r2SCAN meta-GGA predicts that C (Fd-3m) (in biaxial tension in (110), equal strains in the plane, free along its normal) has a volume change (at 0.8% biaxial strain) of 1.5 %, a volume change (at 2% biaxial strain) of 3.8 %, a volume change (at 4% biaxial strain) of 7.8 %, a volume change (at 6% biaxial strain) of 11.8 %, a volume change (at 8% biaxial strain) of 16.0 % and a volume change (at 10% biaxial strain) of 20.2 %.
r2SCAN meta-GGA predicts that cubic Ta (tantalum metal) (Im-3m, #229) (uniaxial strain εzz, z ⊥ (110), εxx = εyy = εxy = 0) (remark: past the first instability in r2SCAN) has a volume change (at 27% tensile strain) of 27.0 %, a volume change (at 30% tensile strain) of 30.0 %, a volume change (at 33% tensile strain) of 33.0 %, a volume change (at 36% tensile strain) of 36.0 % and a volume change (at 39% tensile strain) of 39.0 %.
r2SCAN meta-GGA gives cubic RuAl (ruthenium aluminide) (Pm-3m, #221) (constant hydrostatic P = 8 GPa, tension ∥ [100], other σij relaxed, σ and ε referenced to the state under P alone) a volume change (at 15% tensile strain) of 5.8 %, a volume change (at 16.3% tensile strain) of 6.1 %, a volume change (at 17.5% tensile strain) of 6.3 %, a volume change (at 18.1% tensile strain) of 6.4 %, a volume change (at 18.8% tensile strain) of 6.3 % and a volume change (at 20% tensile strain) of 6.3 %.
r2SCAN meta-GGA predicts that MoSi2 (I4/mmm) (C11b structure, in biaxial tension in (110), equal strains in the plane, free along its normal) has a volume change (at 0.8% biaxial strain) of 1.3 %, a volume change (at 2% biaxial strain) of 3.4 %, a volume change (at 4% biaxial strain) of 6.8 %, a volume change (at 6% biaxial strain) of 10.3 % and a volume change (at 8% biaxial strain) of 13.8 %.
r2SCAN meta-GGA predicts that GaAs (F-43m) (under a constant hydrostatic pressure of 8 GPa, in shear on (111) along [11-2], other stresses relaxed, stress and strain counted from the hydrostatic state) has a volume change (at 1.4% shear strain) of 0.0 %, a volume change (at 3.5% shear strain) of 0.0 %, a volume change (at 7% shear strain) of -0.1 %, a volume change (at 10.5% shear strain) of -0.2 %, a volume change (at 14% shear strain) of -0.5 % and a volume change (at 17.5% shear strain) of -0.7 %.
r2SCAN meta-GGA predicts that trigonal SiO2 (silicon dioxide) (P3121, #152) (α-quartz type, equibiaxial tensile strain in the (11-20) plane, relaxed along the plane normal) has a volume change (at 16% biaxial strain) of 20.6 %, a volume change (at 18% biaxial strain) of 22.1 %, a volume change (at 20% biaxial strain) of 23.4 %, a volume change (at 22% biaxial strain) of 24.6 % and a volume change (at 24% biaxial strain) of 25.8 %.
r2SCAN meta-GGA predicts that orthorhombic NiSi (nickel monosilicide) (Pnma, #62) (MnP-type, b < a < c, (001)[010] shear, all other stress components relaxed) has a volume change (at 1.4% shear strain) of 0.0 %, a volume change (at 3.5% shear strain) of 0.1 %, a volume change (at 7% shear strain) of 0.5 %, a volume change (at 8.8% shear strain) of 0.8 %, a volume change (at 9.9% shear strain) of 1.1 % and a volume change (at 10.5% shear strain) of 1.2 %.
r2SCAN meta-GGA predicts that a periodically ordered alloy containing 1 Sc_Al per 2 Al lattice sites in AlN (aluminum nitride) (P63mc, #186) (wurtzite phase, neutral P3m1 AlScN2 cell with complete (0001) layers of Sc, sheared on the (10-10) plane in the [-12-10] direction, remaining stresses relaxed to zero) has a volume change (at 17.5% shear strain) of -1.9 %, a volume change (at 19.2% shear strain) of -2.5 % and a volume change (at 21% shear strain) of -3.5 %.
r2SCAN meta-GGA predicts that a periodically ordered alloy containing 1 Mg_Si per 16 Si lattice sites in Si (silicon) (Fd-3m, #227) (neutral Si15Mg supercell, space group F-43m, (111)[11-2] shear, all other stress components relaxed) has a volume change (at 1.4% shear strain) of 0.0 %, a volume change (at 3.5% shear strain) of 0.0 %, a volume change (at 7% shear strain) of -0.1 %, a volume change (at 10.5% shear strain) of -0.4 %, a volume change (at 14% shear strain) of -0.7 % and a volume change (at 17.5% shear strain) of -1.2 %.
DFT (PBEsol) predicts that cubic Ni (nickel) (Fm-3m, #225) (pure shear stress on the (110) plane in the [1-10] direction) has a volume change (at 1.4% shear strain) of 0.0 %, a volume change (at 3.5% shear strain) of 0.1 %, a volume change (at 7% shear strain) of 0.2 %, a volume change (at 10.5% shear strain) of 0.3 %, a volume change (at 14% shear strain) of 0.5 % and a volume change (at 17.5% shear strain) of 0.6 %.
r2SCAN meta-GGA gives cubic Al (aluminum) (Fm-3m, #225) (constant hydrostatic P = 4 GPa, tension ∥ [111], other σij relaxed, σ and ε referenced to the state under P alone) a volume change (at 15% tensile strain) of 9.2 %.
r2SCAN meta-GGA gives InP (F-43m) (in uniaxial strain normal to (111), lateral lattice held) a volume change (at 18% tensile strain) of 18.0 %.
r2SCAN meta-GGA gives NiAl (Pm-3m) (under a constant hydrostatic pressure of 8 GPa, in tension along [100], other stresses relaxed, stress and strain counted from the hydrostatic state) (remark: past the first instability in r2SCAN) a volume change (at 55% tensile strain) of 20.1 %, a volume change (at 57.5% tensile strain) of 21.7 %, a volume change (at 60% tensile strain) of 23.3 %, a volume change (at 62.5% tensile strain) of 24.9 %, a volume change (at 65% tensile strain) of 26.5 % and a volume change (at 67.5% tensile strain) of 28.0 %.
r2SCAN meta-GGA gives rhombohedral LiTaO3 (lithium tantalate) (R3c, #161) (LiNbO3-type phase, compressed in the [0001] direction under uniaxial stress conditions) a volume change (at 12% compressive strain) of -4.9 %.
r2SCAN meta-GGA predicts that hexagonal Ru (ruthenium metal) (P63/mmc, #194) (constant hydrostatic P = 8 GPa, tension ∥ [2-1-10], other σij relaxed, σ and ε referenced to the state under P alone) has a volume change (at 13.8% tensile strain) of 5.6 % and a volume change (at 15% tensile strain) of 5.6 %.